First-principles data

Ba3CuSb2O9 (space group C2/m, monoclinic); r2SCAN meta-GGA; shortest Sb–O distance: 1.94 angstrom; shortest Cu–O distance: 1.97 angstrom; shortest Ba–O distance: 2.82 angstrom